crystal & system & method & remark & chain tilt angle from the surface normal [degrees] \\
\hline
bare Cu(111) substrate & ordered monolayer of the phosphonic acid C11H26NO3P (R-PO(OH)2 → RPO3H* + ½ H2, R = 11-aminoundecyl), 4.55 molecules/nm², 1 per cell & rev-vdW-DF2 & this kind of calculation missed its lab check; such tilts were far too large & 41 \\
bare W(110) substrate & ordered monolayer of the thiol C11H22S (R-SH → RS* + ½ H2, R = undec-10-enyl), 3.54 molecules/nm², 1 per cell & rev-vdW-DF2 & this kind of calculation missed its lab check; such tilts were far too large & 51 \\
adsorbate-free Cu$_2$O(111) & ordered monolayer of the carboxylic acid C11H5F17O2 (R-COOH → RCOO* + H*, R = 1H,1H,2H,2H-perfluorodecyl, H* on a surface anion), 3.23 molecules/nm², 1 per cell & rev-vdW-DF2 & this kind of calculation missed its lab check; such tilts were far too large; a non-stoichiometric surface may be more stable; includes a rearrangement of the surface & 39 \\
bare Ru(0001) & ordered monolayer of the thiol C7H8S (R-SH → RS* + ½ H2, R = benzyl), 3.17 molecules per nm², 1 per cell & rev-vdW-DF2 & this kind of calculation missed its lab check; such tilts were far too large & 63 \\